DFT results

crystal; symmetry; system; theory; remark; result
Ca2NBr; R-3m, #166; -; PBE0@PBE; -; "calculated largest energy gap near the Fermi level 4.458 eV; calculated E_gap (HOMO-LUMO) 4.458 eV"
Ti3Al; P63/mmc, #194; substitutional W impurity at the Al site (W(Al)), 1 out of 6; DFT-r2SCAN; -; "lattice parameter a 5.758 Å; lattice parameter c 4.639 Å; mean distance between the dopant and its 12 nearest neighbours 2.842 Å; relative change in mean atomic volume 0.508 %"
MgMn2P2O8F2; P-1; Si substituting for P, 1 in 4; PBEsol0; -; "calculated largest energy gap near the Fermi level 3.466 eV; calculated E_gap (HOMO-LUMO) 3.466 eV; net spin magnetisation per cell 1 μ_B; largest on-site spin moment 3.421 μ_B"
Zn5Hg3Se4Te4; Cm; -; MS1; doubtful: it includes the strain energy of another functional's geometry; ΔH_mix relative to Zn2SeTe (P3m1) and Hg2SeTe (P3m1) 14.75 meV atom⁻¹
RhPtCu4; P4/mmm, #123; (110) facet, 7.7 Å slab; DFT-PBEsol; -; DOS within ~0.2 eV of EF 0.916 states/eV per atom
W3Cr2N5; P-6m2, #187; substitutional vanadium impurity at the W site (site 2 of 2), 1 out of 12; PBEsol+DMFT; -; "largest long-lived d-shell local moment in the paramagnetic state 0.781 μ_B; maximum short-time (τ = 0) d-shell moment 2.125 μ_B"
GeSi4C2; Cm, #8; neutral vacant Si site (Va(Si)) (site 6 of 8), supercell of 42 atoms; DFT (LDA); -; DOS within ~0.4 eV of EF 0.184 states/eV per atom
In7GaAs6Sb2; Pm, #6; -; PET-OMat-S (machine-learned potential); -; bulk modulus B 45 GPa
CaCuBi; P-62m, #189; (10-10) facet, 18.6 Å slab; r2SCAN+D3(BJ)-ATM; -; surface formation energy 0.86 J/m²
ScBiSe3; R3m, #160; substitutional Ti impurity at the Sc site (Ti(Sc)), x_Ti = 25%; DFT (LDA); -; "calculated largest energy gap near the Fermi level 0.742 eV; calculated E_gap (HOMO-LUMO) 0.000 eV"
TiTa6W5; Immm, #71; neutral Ti antisite on the Ta site (Ti(Ta)) (next to 1 Ti and 7 W), 24-atom supercell, elemental reference states; MS1; doubtful: it includes the strain energy of another functional's geometry; formation energy 0.28 eV
Pt7Pd2; P-31m; (0001) surface, 20.3 Å film; DFT (LDA); -; DOS within ~0.2 eV of EF 2.018 states/eV per atom
TiAu2; I4/mmm, #139; (101) facet, 12.7 Å slab; DFT-HSE06; doubtful: it includes the strain energy of another functional's geometry; surface formation energy 1.90 J/m²
Au; Im-3m, #229; substitutional Co atom (Co(Au)), x_Co = 6.25%; DFT-r2SCAN; doubtful; "DOS within ~0.4 eV of EF 0.304 states/eV per atom; spin polarisation of the electronic states near the Fermi level -6.64 %; net spin magnetisation per cell 2.148 μ_B"
V2RhPt5; Pbam, #55; substitutional Au impurity at the Pt site (Au(Pt)) (site 1 of 3), 1 out of 20; DFT-r2SCAN; doubtful; "lattice parameter a 5.505 Å; unit-cell parameter b 11.02 Å; lattice parameter c 3.867 Å; mean distance between the dopant and its 12 nearest neighbours 2.778 Å; relative change in mean atomic volume 0.555 %"
Y3Sc2InN6; C2/m, #12; -; DFT-r2SCAN; -; "lattice parameter a 10.57 Å; unit-cell parameter b 4.762 Å; lattice parameter c 6.682 Å"